First-principles data

## a-InGaZnO4 (cooling rate 3 K/ps), Ga atom (bonded to 5 O; 3.72 Å from the defect) at interstitial H (charge +1; as a hydroxyl; nearest metals Zn at 2.4 Å, Zn at 2.4 Å, In at 2.5 Å, Ga at 2.6 Å and Ga at 2.9 Å)
r2SCAN results
remark: not checked against measurements; a learned potential made the glass; includes a lasting rearrangement of the glass; without the cell's charged background, about 0.2 eV higher per unit of positive charge; with the core hole its sign may differ
initial-state Ga 1s binding-energy shift (relative to its element's mean in the defect-free film): -0.07 eV
initial-state Ga 1s binding-energy shift (relative to the same atom without the defect): 0.06 eV